Within LAK on r²SCAN geometries, an O atom (bonded to 1 In and 2 Ga; 2.91 Å from the defect) at interstitial H (charge +1; as a hydroxyl; nearest metals Ga at 2.5 Å, Zn at 2.5 Å, Ga at 2.7 Å, Ga at 3.4 Å and In at 3.4 Å) in amorphous InGaZnO4 generated with a cooling rate of 270 K/ps (remark: such values missed their lab check; a learned potential made the glass) is found to have a ¹⁷O quadrupolar coupling constant C_Q of 5.47 MHz.